Computed values

Compound & Space group & Method & Result \\
\hline
La6Zn5Al & Cmmm & r²SCAN & product of resistivity and electron mean free path along the least favourable axis 17.3 ×10⁻¹⁶ Ω m² \\
Y$_2$Ni$_3$AgGe$_4$ & P$\bar{4}$m2 & r²SCAN & product of resistivity and electron mean free path along the least favourable axis 19.9 ×10⁻¹⁶ Ω m² \\
Sc$_2$Zn$_{15}$In$_2$ & R$\bar{3}$m & r²SCAN & product of resistivity and electron mean free path along the least favourable axis 23.0 ×10⁻¹⁶ Ω m² \\
Pd$_6$Au$_3$Ga & P2$_1$/m & r²SCAN & product of resistivity and electron mean free path along the least favourable axis 16.8 ×10⁻¹⁶ Ω m² \\
ZrAsP & Pnma & r²SCAN & product of resistivity and electron mean free path along the least favourable axis 140 ×10⁻¹⁶ Ω m² \\
Y$_6$Zn$_5$Ga & Cmmm & r²SCAN & product of resistivity and electron mean free path along the least favourable axis 18.2 ×10⁻¹⁶ Ω m² \\
MgPd$_5$Si$_2$ & Immm & r²SCAN & product of resistivity and electron mean free path along the least favourable axis 23.1 ×10⁻¹⁶ Ω m² \\
NbW$_5$ & Cmmm & r²SCAN & product of resistivity and electron mean free path along the least favourable axis 10.6 ×10⁻¹⁶ Ω m² \\
Y2Pt3CuGe4 & P-4m2 & r²SCAN & product of resistivity and electron mean free path along the least favourable axis 15.0 ×10⁻¹⁶ Ω m² \\
VNi$_{14}$Ge & P4/mmm & r²SCAN & product of resistivity and electron mean free path along the least favourable axis 14.9 ×10⁻¹⁶ Ω m²; spin polarization P of the electric current 27 % \\
Ba4SrGa5Sn & P-6m2 & r²SCAN & product of resistivity and electron mean free path along the least favourable axis 58.1 ×10⁻¹⁶ Ω m² \\
ZrTa2Se6 & C2/m & r2SCAN+rVV10 & product of resistivity and electron mean free path along the least favourable axis 149 ×10⁻¹⁶ Ω m² \\
Sr$_8$Ca & I4/mmm & r²SCAN & product of resistivity and electron mean free path along the least favourable axis 29.9 ×10⁻¹⁶ Ω m²; spin polarization P of the electric current 13 % \\
Rh$_4$Zn$_3$As & P4/mmm & r²SCAN & product of resistivity and electron mean free path along the least favourable axis 21.9 ×10⁻¹⁶ Ω m² \\
MgPt$_6$Al & P4/mmm & r²SCAN & product of resistivity and electron mean free path along the least favourable axis 9.01 ×10⁻¹⁶ Ω m² \\
BaNi$_2$In$_3$ & Cmcm & r²SCAN & product of resistivity and electron mean free path along the least favourable axis 24.5 ×10⁻¹⁶ Ω m² \\